DFT results

According to revPBE, Sn3Si5Ge8 [Cm] (Cm order with 29% unlike pairs) (remark: doubtful: it includes the strain energy of another functional's geometry) has an energy of formation of 0.08 eV/atom.
According to DFT (PBEsol), hexagonal TaPbS2 [P63/mmc, No. 194] has an energy of formation of -0.94 eV/atom.